Computed values

MgO (magnesia) (Fm-3m), Ag atom occupying a Mg lattice site, charge 0, spin 1/2, about D4h symmetry, nucleus: Mg with 6 O at 2.08 to 2.10 Å, 4.22 Å from the atom with the most spin, mean of 2 alike | DD-PBE0 on HSE06 geometries (remark: the isotropic part lacks core polarization) | ²⁵Mg Fermi contact term a<sub>iso</sub> -2.32 MHz | axial component b of the ²⁵Mg hyperfine tensor (A<sub>∥</sub> = A<sub>iso</sub> + 2b) -0.46 MHz